Task: estimate the r2SCAN result for a sheet of MoSSe (remark: doubtful).
Answer: vacuum work function 5.1 eV